DFT results

| compound | space group | system | functional | remark | result |
|---|---|---|---|---|---|
| B2AsSb | R3m | on the lattice of B2PSb | r2SCAN | without LO-TO splitting | top zone-centre optical mode 741 cm^-1 |
| BeZnS2 | P-4m2 | +3% uniaxial strain along [001] | r2SCAN | - | unit-cell edge length a 3.575 angstrom; cell length c 5.341 angstrom; density 3.370 g cm⁻³; average nearest-neighbor distance 2.191 angstrom; distance from beryllium to the closest atom in its first coordination shell 2.148 angstrom; longest Be bond length in the first coordination shell 2.148 angstrom |
| ordered Ge0.6Sn0.4SSe | P3m1 | - | HSE06+D3(BJ) | - | calculated energy gap 0.46 eV |
| ordered LiSr0.5Ca0.5Sb | P-3m1 | - | PBEsol | - | enthalpy of formation -0.96 eV atom⁻¹ |
| CuSi2 | P4/mmm | - | rVV10 | - | calculated energy gap 0.00 eV |
| V2Ir3Sn | P4/mmm | - | r2SCAN | without LO-TO splitting | top zone-centre optical mode 309 cm^-1 |
| Mg2InSc3Cu6 | Immm | - | PBEsol | - | mean atomic volume 15.7 Å³ per atom |
| ordered Hf0.5Zr1.5TaN3 | C2 | - | PBEsol | - | mean atomic volume 11.2 Å³ per atom |
| RbNa2BN2 | I4/mmm | - | PBEsol+D3(BJ) | - | orientationally averaged effective hole mass (harmonic average) 2.198 m_e; VRH shear modulus G 19.36 GPa; VRH Young's modulus 51.77 GPa; elastic stiffness c11 94.71 GPa; elastic stiffness c12 26.24 GPa |
| Nb3W2Mo | P2/m | - | r²SCAN+SOC | - | DOS near E_F (about ±0.2 eV) 0.617 states/eV per atom |
| V6IrNi | Pm-3 | - | HSE06 | - | enthalpy of formation -0.37 eV atom⁻¹ |
| LiSr2NS | P4/mmm | - | PBEsol+D3 | without LO-TO splitting | top zone-centre optical mode 646 cm^-1 |
| ordered TiS2Br1.5Cl0.5 | P1 | - | rVV10 | - | compression modulus 27 GPa |
| Ba5N2S2 | C2/m | - | HSE06 | - | polycrystalline transverse sound velocity 1.775 km/s; Debye temperature Θ_D from the average sound velocity 191.0 K |
| ordered Ba0.5Ca0.5Au | P4/mmm | - | LAK | - | DOS near E_F (about ±0.2 eV) 0.733 states/eV per atom |
| PtPd2 | Cmcm | - | EAM (force field) | without LO-TO splitting | top zone-centre optical mode 209 cm^-1 |
| HfSnO4 | Cmmm | +1% biaxial strain in the (001) plane | HSE06 | - | calculated energy gap 4.03 eV |
| ScTaAg8 | P4/m | - | optB88-vdW | - | enthalpy of formation 0.04 eV atom⁻¹ |
| MgLu2SnO6 | R-3 | - | OFR2 | - | mean atomic volume 12.4 Å³ per atom |
| ordered Ba0.75Sr0.25O2 | Immm | - | r²SCAN+D3(BJ) | - | orientationally averaged effective hole mass (harmonic average) 2.849 m_e |
| Sr6S5Se | C2/m | - | r2SCAN | - | lowest zone-center optical phonon frequency (negative if imaginary) 97.50 cm^-1 |
| Al6P3AsSb2 | P3m1 | +0.5% uniaxial strain along [0001] | r2SCAN | without LO-TO splitting | top zone-centre optical mode 449 cm^-1 |
| Ba4ClF7 | Pm | - | BLYP+D3 | - | calculated direct gap E_g,dir 5.899 eV |
| Ni2As | P4/nmm | on the lattice of Cu2As | LDA | - | DOS near E_F (about ±0.2 eV) 1.013 states/eV per atom |
| SrPdSn2Si | I4mm | - | HSE06 | - | compression modulus 72 GPa |
| LaCuSn | F-43m | - | LDA | - | lowest zone-center optical phonon frequency (negative if imaginary) 139.6 cm^-1 |
| Al2NP | R3m | - | HSE06 | - | mean atomic volume 14.9 Å³ per atom |
| CdZn2STe2 | I-4m2 | - | PBEsol | - | compression modulus 53 GPa |
| RuPt2AuAl2 | P-4m2 | on the lattice of RuPt2CuAl2 | LDA | - | DOS near E_F (about ±0.2 eV) 0.625 states/eV per atom |
| RuRhPtAl3 | Amm2 | -3% biaxial strain in the (001) plane | r2SCAN | - | longest Rh bond length in the first coordination shell 3.012 angstrom; lattice strain perpendicular to the (001) planes 2.457 % |
| Mn2FePb | F-43m | - | HSE03 | not the ground state | mean atomic volume 18.7 Å³ per atom |
| LaCu2Al | R-3m | - | HSE06 | - | Debye temperature Θ_D from the average sound velocity 272.2 K |